Simulation summary

Within transition-state theory on ωB97M-V//r²SCAN+rVV10, the reaction Ru(C6H6)(chd·H)* + H2 → Ru(chd·H)(H2)* + C6H6 (with the co-reactant's H-H bond parted) on amorphous Si3N4 with 4.3 NH2 and 4.3 NH per nm², carrying the product of N-H* + Ru(C6H6)(chd) → N-Ru(C6H6)(chd·H)* (lateral cell area 1.16 nm², under 10 Pa of gas) (remark: not checked against measurements; a lower path may exist; its edge-sharing tetrahedra may be unusually reactive; one patch of a glass that a learned potential made; the precursor's own reaction is doubtful; the slab has a lower form) is found to have a log₁₀ of the net reaction rate per surface site (s⁻¹) at 150 °C, side reactions ignored of -1.9, a log₁₀ of the net reaction rate per surface site (s⁻¹) at 250 °C, side reactions ignored of -0.9, a log₁₀ of the net reaction rate per surface site (s⁻¹) at 350 °C, side reactions ignored of -0.2 and a log₁₀ of the net reaction rate per surface site (s⁻¹) at 450 °C, side reactions ignored of 0.3.

the gas-phase reaction RhCl(CO)2 + NH3 → Rh(NH2)(CO)2 + HCl was studied in PBE0-D3(BJ) (remark: not checked against measurements), where its reaction enthalpy at 298 K equals 84.7 kJ mol⁻¹ and its reaction entropy at 298 K and 1 bar equals -6 J/(mol K).

An O atom (bonded to 1 In and 3 Zn; 3.22 Å from the defect) at interstitial H (charge -1; as H on metal; nearest metals Zn at 1.8 Å, In at 2.0 Å, Zn at 2.1 Å, Ga at 3.1 Å and Ga at 3.4 Å) in amorphous InGaZnO4 (cooled at 3 K/ps) was studied in HSE06 on r²SCAN geometries (remark: such values missed their lab check; a learned potential made the glass; usually not the lowest form at this charge; includes a lasting rearrangement of the glass), where its C_Q (e²qQ/h) of ¹⁷O equals -0.99 MHz.

W(CO)6 adsorbed on a full inhibitor layer of (dimethylamino)trimethylsilane (bound by SiMe3(NMe2) + H* → SiC3H9* + C2H7N; 2.7 per nm²) on amorphous Al2O3 film surface with an areal OH density of 7.2/nm² (lateral cell area 1.11 nm², under 10 Pa of gas) was studied in transition-state theory on ωB97M-V//r²SCAN+rVV10 (remark: not checked against measurements; one patch of a glass that a learned potential made; the slab has a lower form; with estimated vibrations), where its log10 θ_mol,eq (fractional, non-reactive) at 250 °C equals -6.9.

the gas-phase ion-pair formation e⁻ + YMe3 → YMe2⁺ + CH3⁻ + e⁻ was studied in r²SCAN-D4//ωB97X-D3(BJ) (remark: not checked against measurements), where its 0 K thermochemical limit for the reaction equals 8.41 eV.

gaseous Si(iPr)F3 (name: trifluoro(isopropyl)silane) was studied in ωB97M-V//ωB97X-D3(BJ) (remark: the ion is at best metastable; a dipole-bound anion wouldn't show in this basis), where its adiabatic electron affinity EA_ad equals -0.88 eV.

An O atom (neighbours Ga at 1.86 Å (which has 4 O), Zn at 1.93 Å (4 O), Zn at 1.98 Å (4 O), Zn at 2.27 Å (4 O); 2.73 Å from the defect) at an O vacancy (charge 0; the missing O was bonded to 1 Ga and 2 Zn; nearest metals Ga at 1.5 Å, Zn at 1.6 Å, Zn at 1.7 Å, Zn at 3.2 Å and Ga at 3.3 Å) in amorphous 1:1:2 indium-gallium-zinc oxide was studied in r²SCAN with half a core hole (remark: such values missed their lab check; a learned potential made the glass), where its O K-edge absorption onset shift relative to the same atom without the defect equals 0.05 eV and its E_centroid(with defect) − E_centroid(without defect) for the same atom's O K-edge absorption equals -0.13 eV.

Within transition-state theory on r²SCAN+rVV10, the reaction O-[C5H13O2Si]* + HfI4 → O-HfI3* + [C5H13O2Si]I at a full inhibitor layer of trimethoxy(propyl)silane (bound by Si(nPr)(OMe)3 + H* → SiC5H13O2* + CH4O; 2.8 per nm²), less one molecule per cell, on amorphous SiO2 film surface with an areal OH density of 4.1/nm² (lateral cell area 1.45 nm², under 10 Pa of gas) (remark: not checked against measurements; one patch of a glass that a learned potential made; the slab has a lower form; with estimated vibrations) is found to have a log10 of the pre-exponential factor for the reaction from the adsorbed state in s⁻¹ at 250 °C of 13.1 and a log10 k_fwd (k_fwd in s⁻¹, adsorbed reactant) at 250 °C of -8.6.

Within r²SCAN ΔSCF on r²SCAN+rVV10 geometries, an I atom (bonded to Hf, and to Ti of the surface; one of 4 alike) of intact adsorbed HfI4 on clean TiN(100) slab (at a coverage of 0.86/nm²) (remark: its lab check passed, but had no case like this) is found to have an I 3d5/2 binding energy (referenced to the Fermi level, calibrated to one measured line) of 620.24 eV.

interstitial F at the Σ3 (112)[1-10] symmetric tilt grain boundary in fluorite CoSi2 (0.96 solute atoms/nm²) was studied in RPBE (remark: not checked against measurements), where its segregation energy relative to the equivalent site in bulk CoSi2 (negative if bound), most stable site equals -2.40 eV.

An O atom (bonded to 3 Al at 1.77 to 2.12 Å; 2.8 Å from the defect's centre; 2.7 Å into the amorphous Al2O3 from the interface) at an O vacancy (charge 0; 3.3 Å into the amorphous Al2O3 from the interface) in a stack of Al2O3 on In0.5Ga0.5As(001) with cation termination was studied in PBEsol ΔSCF on HSE06 geometries (remark: atoms' shifts narrowly missed their lab check; one small model of the interface; the alloy is an ordered stand-in), where its EB − ⟨EB⟩ for O 1s (average taken inside the amorphous Al2O3 without the defect) equals -0.88 eV, its initial-state O 1s CLS vs. the mean line of the defect-free a-Al2O3 interior equals -0.22 eV and its final-state contribution to the O 1s core-level shift relative to the mean line inside defect-free amorphous Al2O3 equals -0.66 eV.

Be12Pd [I4/mmm] (r2SCAN-relaxed structure) was studied in LAK + Boltzmann transport with a constant mean free path (remark: the same calculation in r2SCAN missed its lab check), where its apparent carrier concentration from the magnitude of the mean Hall coefficient at 295 K equals 2.70 ×10²² cm⁻³ and its μ_Hall/ℓ (T = 295 K, MFP ℓ in nm) equals 1.10 cm²/(V s).